Computed values

BiIn₂Te₄ (P4/nnc) | DFT-HSE06 | high-frequency dielectric constant ε∞: 10.2 | index of refraction: 3.19 | optical birefringence: 0.113 | electronic zero-frequency reflectivity R(0): 0.273 | electronic polarisability: 45.4 Å³ per formula unit
Ruddlesden–Popper Ba₃Hf₂S₇ (I4/mmm) | DFT-HSE06 | high-frequency dielectric constant ε∞: 6.28 | index of refraction: 2.51 | optical birefringence: 0.084 | electronic zero-frequency reflectivity R(0): 0.184 | electronic polarisability: 47.7 Å³ per formula unit